We ran BEEF-vdW on rev-vdW-DF2 geometries on an ordered monolayer of the phosphonic acid C6H7O3P (R-PO(OH)2 → RPO3* + H2, R = phenyl) on clean Co(0001) (packing density 3.17 molecules/nm², 1 per supercell) (remark: not checked against measurements; uncertain by about 0.2 μB) and found that its adsorption-induced change in the spin magnetic moment of the ferromagnetic slab is 0.4 μB per molecule.